Calculations on Ca3Pt3Tl2Pb intermetallic (space group Amm2) with r2SCAN yield a D(E_F) with spin-orbit interaction of 0.43 per eV per atom.